Compound & Space group & System & Theory & Remark & Result \\
\hline
cleavage of Si$_{2}$Cl$_{6}$* to 2 SiCl$_{3}$* on Si-terminated C54-TiSi$_{2}$(111) at 3.7 CH$_{3}$CH(CH$_{3}$)O nm⁻² precoverage & - & 1.36 nm² surface supercell & harmonic transition-state theory on RPBE//rev-vdW-DF2 & the surface itself rearranges; the barrier may be too high, as the path starts above the reactants' lowest state; the layer rearranges into a higher form than its reference, and a lower one may exist; only an estimate, as no saddle converged; may be too fast, as any rise to the separated fragments isn't counted; the reactant is unbound in this method, so this means little & decadic logarithm of the forward rate coefficient in s⁻¹ at 200 °C -19.1; decadic logarithm of the forward rate coefficient in s⁻¹ at 300 °C -13.5; decadic logarithm of the forward rate coefficient in s⁻¹ at 400 °C -9.6 \\
initially bare Mo(110), then modified (added F: 21.5 per nm²) & - & recoil ejection of F from the surface, kick along the outward normal to the F atom, which has 1 F-Mo bond to the surface and is outermost, 0.84 nm² cell at 0 K, one trajectory after a recoil of 5.745 eV & r²SCAN molecular dynamics & - & magnetization integrated over the atomic spheres of the F at 7.48 fs 0.03 μB; magnetization integrated over the atomic spheres of the F at 17.17 fs 0.27 μB; magnetization integrated over the atomic spheres of the F at 30.45 fs 0.45 μB; magnetization integrated over the atomic spheres of the F at 44.56 fs 0.54 μB \\
interstitial Co in amorphous Y$_{2}$Si$_{2}$O$_{7}$ & - & charge state q = +2, arithmetic mean over cells & DFT-r2SCAN & a learned potential made the glass & Bader charge on the cobalt (Co) atom at the migration transition state 1.34 e; total magnetic moment at the transition state of migration 3 μB; shortest interatomic distance to Co at the migration transition state 1.94 Å; host strain energy at the saddle point of the hop 3.60 eV \\
clean (10$\bar{1}$0) surface of ruthenium & - & etch step SF6(g) → 2 F (each on 2 Ru) + SF4 (on 1 Ru), where the SF4 is held only through its F, with no bond from its S to the surface (SF6 breaking its S-F bond), surface unit cell of 0.92 nm² & r²SCAN+rVV10 & not checked against measurements; r2SCAN+rVV10's magnetism here may be an artefact & TS energy relative to separated reactants -0.20 eV; reverse reaction barrier 3.08 eV \\
diamond cubic silicon & Fd$\bar{3}$m & Cr–In defect pair (Cr$_{i}$–In$_{Si}$), charge q = +1, electron spin 2, symmetry ≈ Cs & DD-PBE0 on HSE06 geometries & - & net spin magnetization summed over all Cr sites 3.50 electrons; net spin magnetization summed over all In sites -0.01 electrons; net spin magnetization summed over all Si sites 0.51 electrons \\
reactant complex of the gas-phase abstraction MoH2(EtCp)2 + OH → MoH2(cyclo[C(CHCH3)CHCHCHCH])(EtCp) + H2O & - & doublet spin state & ωB97X-D3(BJ) & - & scissile C–H bond distance 1.10 Å; Mayer bond order for the carbon–hydrogen bond that undergoes cleavage in the reaction 0.90; O–H separation for the bond created by the reaction 2.32 Å; O–H Mayer BO (bond made in the reaction) 0.00 \\
amorphous In-Ga oxide (In:Ga = 2:1) & - & O atom (bonded to 2 In and 1 Ga; 2.45 Å from the defect) (the higher in coupling of 2 such) at interstitial H (charge -1; as H on metal; nearest metals Ga at 1.6 Å, In at 2.1 Å, Ga at 3.0 Å, Ga at 3.1 Å and Ga at 3.4 Å) & DFT-r2SCAN & such values missed their lab check; a learned potential made the glass; usually not the lowest form at this charge & ¹⁷O quadrupolar coupling constant C_Q 5.49 MHz; EFG asymmetry parameter η 0.67 \\
clean (110)-oriented GaAs surface & - & C atom (bonded to H and 2 O) of intact adsorbed HCOOH, surface coverage 0.74 nm⁻² & r²SCAN ΔSCF on r²SCAN+rVV10 geometries & its lab check passed, but had no case like this; less sure, as electrons probably drifted into a level that the hole pulls down & C 1s binding energy (referenced to the vacuum level of the adsorbate-free surface, calibrated to one measured line) 293.50 eV \\